Q: What does GGA-PBEsol give for Ti2PdNiZn2In2 (P-4m2)?
A: The volume is 15.4 A^3/atom.

Task: estimate the HSE06 hybrid DFT result for YHfNbO6 (P-31c) (on the lattice of LaHfNbO6).
Answer: theoretical band-gap energy 5.08 eV